Computed values

rhombohedral CuS3Sb in R-3
functional: r2SCAN+rVV10
rms displacement of Cu along c at 298 K: 0.162 Å
r.m.s. amplitude of thermal vibration of Cu transverse to the c-axis at T = 298 K: 0.097 Å
rms displacement of Sb along c at 298 K: 0.147 Å
r.m.s. amplitude of thermal vibration of Sb transverse to the c-axis at T = 298 K: 0.077 Å
rms displacement of S along c at 298 K: 0.139 Å
r.m.s. amplitude of thermal vibration of S transverse to the c-axis at T = 298 K: 0.090 Å

MgZnSn2As4 in I-4
functional: r2SCAN+rVV10
linear thermal expansion coefficient αa at room temperature: 5.4 ppm/°C
thermal expansion coefficient along the b axis at room temperature: 5.4 ppm/°C
coefficient of thermal expansion (CTE) in the c direction at room temperature: 4.6 ppm/°C

trigonal Bi2Ca2Sr in P-3m1, at 300 K
functional: r2SCAN+rVV10
κph ∥ a: 2.5 W/(m·K)
lattice thermal conductivity along the b axis: 2.5 W/(m·K)
κph ∥ c: 2.7 W/(m·K)

CoAs2O4 in P42/m, at 600 K
functional: r2SCAN+U
κph ∥ a: 2.1 W/(m·K)
lattice thermal conductivity along the b axis: 2.1 W/(m·K)
κph ∥ c: 3.8 W/(m·K)

cubic Li2O in Fm-3m
functional: r2SCAN
shortest Li–O bond length: 1.98 Å

orthorhombic Ba2FeS3 in Pnma
functional: r2SCAN+rVV10
highest phonon frequency ω_max: 339 cm⁻¹
frequency of the uppermost LO branch as q → 0: 338 cm⁻¹
average phonon frequency ⟨ω⟩: 163 cm⁻¹
first-moment Debye temperature: 313 K
width of the largest phonon bandgap: 15 cm⁻¹
phonon zero-point energy EZP: 30.3 meV/atom

Mg5TeSe4 in I-4m2
functional: HSE06
electronic dielectric constant: 4.42
optical index n: 2.10
refractive index anisotropy (Δn): 0.000
below-bandgap Fresnel reflectance: 0.126
clamped-ion polarisability: 34.8 Å³ per formula unit

Sr3Al2As4 in C2/c, electrons
functional: HSE06 + spin-orbit coupling
absolute Seebeck coefficient S(T = 900 K) at doping level N = 1e+18 cm⁻³: -694 uV/K
absolute Seebeck coefficient S(T = 900 K) at doping level N = 1e+19 cm⁻³: -496 uV/K
absolute Seebeck coefficient S(T = 900 K) at doping level N = 1e+20 cm⁻³: -303 uV/K
absolute Seebeck coefficient S(T = 900 K) at doping level N = 1e+21 cm⁻³: -131 uV/K